DFT-PBE run on rhombohedral ordered InGa0.5Al0.5O3 (R3), neutral Ga monovacancy (VGa), 40-site supercell finished: mean radial displacement of the defect's first coordination shell (positive outward) = 0.188 Å, maximum atomic displacement in the host lattice = 0.312 Å